Calculations on K$_{2}$Cu$_{5}$P$_{3}$ (R3m, no. 160) with r2SCAN+rVV10 yield a formation enthalpy of -0.27 eV atom⁻¹.
Calculations on BiVO4 (Pmn21) with DFT (r2SCAN) yield a volumetric mass density of 6.04 g/cm3 and a crystal binding energy relative to isolated atoms of 5.11 eV atom⁻¹. In the lab, BiVO4 (pucherite, Pbcn) shows a density of 6.63 g/cm³ (calculated from unit cell, X-ray).
Calculations on RhPb$_{2}$ (I4/mmm, no. 139) with r2SCAN+rVV10 yield a formation enthalpy of -0.03 eV atom⁻¹.
With DFT (r2SCAN), we obtain for Ta$_{2}$AuBe$_{2}$ (Cmmm, no. 65) a cell volume per atom of 13.7 Å³ per atom.